First-principles data

| formula | symmetry | method | cell volume per atom [Å^3/atom] |
|---|---|---|---|
| Zr6NiTe2 | P-62m | DFT (PBEsol) | 21 |
| Ga2AsSb | P3m1 | DFT (PBEsol) | 26 |